First-principles data

Crystal; Space group; Functional; Real part of the dielectric function at 633 nm; ε″(633 nm)
Co4Al13; No. 12; DFT (r2SCAN); 13; 22